At the PBEsol+DMFT level, the (0001) surface of Ir2CoAl4 in R-3m (6.6 Å film) shows a highest long-lived on-site d-electron moment in the paramagnetic (PM) phase of 0.237 μB, a maximum equal-time d-shell moment of 1.347 μB and a ratio of the quasiparticle effective mass to the band mass of 1.173.

According to PBEsol+DMFT, a (110)-oriented slab of Fe2PtAu (slab thickness of about 8 Å) has a highest long-lived on-site d-electron moment in the paramagnetic (PM) phase of 2.870 μB and a maximum equal-time d-shell moment of 2.978 μB.

According to PBEsol+DMFT, MgFe2 in Fd-3m, cubic has a highest long-lived on-site d-electron moment in the paramagnetic (PM) phase of 1.746 μB and a maximum equal-time d-shell moment of 2.320 μB.

At the PBEsol+DMFT level, the point defect Cl_C (site 1 of 2) in Ti8C4N3O in R-3m, rhombohedral (on 1 of 8 sublattice sites) shows a highest long-lived on-site d-electron moment in the paramagnetic (PM) phase of 0.088 μB and a maximum equal-time d-shell moment of 1.515 μB.

According to PBEsol+DMFT, K2MnI3Cl3 in Fmm2 has a highest long-lived on-site d-electron moment in the paramagnetic (PM) phase of 3.555 μB and a maximum equal-time d-shell moment of 3.738 μB.

At the PBEsol+DMFT level, the point defect Ge_Ti in C15 TiCo2 in Fd-3m, cubic (on 1 of 8 sublattice sites) shows a highest long-lived on-site d-electron moment in the paramagnetic (PM) phase of 0.306 μB and a maximum equal-time d-shell moment of 1.634 μB.

According to PBEsol+DMFT, a (010)-oriented surface of VHf3NbC5 in Imm2, orthorhombic (thickness t = 4.5 Å) has a highest long-lived on-site d-electron moment in the paramagnetic (PM) phase of 0.209 μB, a maximum equal-time d-shell moment of 1.747 μB and a ratio of the quasiparticle effective mass to the band mass of 1.091.

According to PBEsol+DMFT, the point defect Zr_Ta in ordered Ta0.5Nb0.5W in F-43m, cubic (25% Zr-doped) has a highest long-lived on-site d-electron moment in the paramagnetic (PM) phase of 0.102 μB and a maximum equal-time d-shell moment of 1.715 μB.

At the PBEsol+DMFT level, the neutral point defect Mo_Te (site 3 of 4) in MoVTe4 in P-3m1, trigonal (periodic cell with 36 atoms) shows a highest long-lived on-site d-electron moment in the paramagnetic (PM) phase of 0.851 μB and a maximum equal-time d-shell moment of 2.059 μB.

According to PBEsol+DMFT, a (11-20)-oriented surface of V3CrAl2C2 in P3m1, trigonal (thickness t = 4.3 Å) has a highest long-lived on-site d-electron moment in the paramagnetic (PM) phase of 0.268 μB, a maximum equal-time d-shell moment of 1.919 μB and a ratio of the quasiparticle effective mass to the band mass of 1.201.

According to PBEsol+DMFT, Ba3Fe2InO9 in P-3m1, trigonal has a highest long-lived on-site d-electron moment in the paramagnetic (PM) phase of 3.425 μB and a maximum equal-time d-shell moment of 3.629 μB.

At the PBEsol+DMFT level, Ti2Co3Sn2 in R3m shows a highest long-lived on-site d-electron moment in the paramagnetic (PM) phase of 0.670 μB and a maximum equal-time d-shell moment of 1.626 μB.

At the PBEsol+DMFT level, the (001) surface of ScNbGe in P4/nmm (7.4 Å film) shows a highest long-lived on-site d-electron moment in the paramagnetic (PM) phase of 0.100 μB, a maximum equal-time d-shell moment of 1.715 μB and a ratio of the quasiparticle effective mass to the band mass of 1.042.

At the PBEsol+DMFT level, Nb substituting for Ta in HfTaFe4 in F-43m (25% Nb) shows a highest long-lived on-site d-electron moment in the paramagnetic (PM) phase of 0.872 μB and a maximum equal-time d-shell moment of 2.007 μB.

According to PBEsol+DMFT, a (110)-oriented surface of Ti5Co3Al2 in P4/mmm, tetragonal (thickness t = 8.1 Å) has a highest long-lived on-site d-electron moment in the paramagnetic (PM) phase of 0.529 μB, a maximum equal-time d-shell moment of 1.747 μB and a ratio of the quasiparticle effective mass to the band mass of 1.437.

According to PBEsol+DMFT, a (010)-oriented surface of V4Pd in Fmmm, orthorhombic (thickness t = 4.2 Å) has a highest long-lived on-site d-electron moment in the paramagnetic (PM) phase of 0.377 μB, a maximum equal-time d-shell moment of 2.000 μB and a ratio of the quasiparticle effective mass to the band mass of 1.371.